With r²SCAN, we obtain for N at the Σ5 (310)[001] symmetric tilt grain boundary in bcc W (interstitial, 3.15 solute atoms per nm²) (remark: the solute changed the boundary's structure) a minimum N-W distance of 1.99 Å, a nitrogen solute charge by Bader partitioning of -1.55 e and a grain boundary expansion relative to the clean boundary, measured along the boundary normal of 0.18 Å.